Calculated properties

At the G₀W₀@r2SCAN + r2SCAN relaxation energies level, substitutional In on the Ca site in fluorite CaF2 (remark: an unsure finite-size correction; the host's gap may be too narrow; not converged with the cell's size; not checked against measurements) shows a transition level above valence band (-1/-3) of 10.80 eV.
At the DFT-HSE06 level, substitutional Zr on the Ge site in alpha-quartz GeO2 (No. 152) (remark: less sure for a partly filled d or f shell; the carriers may be the host's own; a charge may not be stable; the host's gap may be too narrow) shows a transition level above valence band (+2/0) of 0.72 eV and a transition level below conduction band (+2/0) of 5.14 eV.
At the DD-RSH-CAM level, substitutional S on the O site in bixbyite In2O3 (No. 206) (remark: an unsure finite-size correction; the host's gap may be too wide) shows a transition level above valence band (+6/+4) of 1.85 eV and a transition level below conduction band (+6/+4) of 1.82 eV.
At the DFT-HSE06 level, substitutional In on the Ge site in α-GeTe (remark: spin-orbit coupling matters here, and is left out; may be too deep; this method missed its lab check) shows a transition level above valence band (0/-1) of 0.18 eV and a transition level below conduction band (0/-1) of 0.55 eV.
At the rev-vdW-DF2 level, a vacancy of P in free-standing monolayer phosphorene (remark: such values missed their lab check) shows a transition level above valence band (0/-1) of 0.65 eV, a transition level below conduction band (0/-1) of 0.13 eV and a transition level relative to the vacuum level (0/-1) of -4.50 eV.
At the HSEsol level, substitutional Y on the Al site in AlN (energetically preferred configuration in each charge state) (remark: not checked against measurements) shows a transition level above valence band (+1/0) of 0.08 eV, a pressure coefficient of the transition level's height above the valence band (+1/0) of 2 meV/GPa and a pressure coefficient of the transition level's depth below the conduction band (+1/0) of 41 meV/GPa.
At the DD-RSH-CAM level, Mg at an interstitial site in As2Se3 (No. 12) (remark: a lower state may be missing; this method missed its lab check) shows a transition level above valence band (+2/0) of 0.93 eV and a transition level below conduction band (+2/0) of 0.01 eV.
According to DFT-HSE06, substitutional Nb on the Hf site in t-HfO2 (remark: less sure for a partly filled d or f shell; the host's gap may be too narrow; this method missed its lab check) has a transition level above valence band (+1/0) of 4.05 eV, a transition level below conduction band (+1/0) of 2.26 eV, a transition level above valence band (0/-1) of 4.53 eV and a transition level below conduction band (0/-1) of 1.78 eV.
At the DFT-r2SCAN level, Be at an interstitial site in Si (energetically preferred configuration in each charge state) shows a transition level above valence band (+2/+1) of 0.11 eV, a pressure coefficient of the transition level's height above the valence band (+2/+1) of 5 meV/GPa and a pressure coefficient of the transition level's depth below the conduction band (+2/+1) of -23 meV/GPa.
At the r2SCAN with HSE06 band edges level, substitutional Gd on the Si site in ordered Ge0.25Si0.75 (No. 115) (ordered alloy, Wyckoff 2g, site coordination 2 Si + 2 Ge, d_avg = 2.38 Å) (remark: this method missed its lab check; 4f levels left out) shows a transition level above valence band (+1/0) of 0.29 eV, a transition level below conduction band (+1/0) of 0.64 eV, a transition level above valence band (0/-1) of 0.55 eV and a transition level below conduction band (0/-1) of 0.37 eV.
According to r2SCAN+rVV10, isolated Sb adatom on an unsupported 1T-HfS2 monolayer (remark: depends on the cell's size; such values missed their lab check) has a transition level above valence band (0/-1) of 1.78 eV, a transition level below conduction band (0/-1) of -0.16 eV and a transition level relative to the vacuum level (0/-1) of -4.92 eV.
At the DFT-HSE06 level, Pb on B's site in h-BN (P63/mmc) (remark: spin-orbit coupling matters here, and is left out; the host's gap may be too narrow; this method missed its lab check) shows a transition level above valence band (+1/0) of 1.35 eV, a transition level below conduction band (+1/0) of 4.17 eV, a transition level above valence band (0/-1) of 2.13 eV and a transition level below conduction band (0/-1) of 3.38 eV.